pristine TiN(100) compared to amorphous Si3N4 bearing NH2 (4.3 nm⁻²) and NH (4.3 nm⁻²), initial uptake of (benzene)(1,3-cyclohexadiene)ruthenium after the inhibitor acetylacetone (enol) (100 Pa; a full layer wherever it stays), precursor at 10 Pa / transition-state theory on rev-vdW-DF2//r2SCAN+rVV10 (no better than guessing on published processes) (remark: this method missed its lab check on sticking probabilities; first steps on ideal surfaces, not a film's selectivity; one patch of a glass that a learned potential made; the limits are for a further step that takes 1 s or no time; the slab has a lower form; this approach missed its lab check on selectivity; uptake on Si3N4 may be too low; uptake on TiN(100) may be too low) / lower limit of log10 of the uptake rate on TiN(100) over that on Si3N4 (150 °C) -49.1 / lower limit of log10 of the uptake rate on TiN(100) over that on Si3N4 (250 °C) -39.8 / lower limit of log10 of the uptake rate on TiN(100) over that on Si3N4 (350 °C) -33.5 / upper limit of log10 of the uptake rate on TiN(100) over that on Si3N4 (150 °C) -43.4 / upper limit of log10 of the uptake rate on TiN(100) over that on Si3N4 (250 °C) -32.3 / upper limit of log10 of the uptake rate on TiN(100) over that on Si3N4 (350 °C) -26.0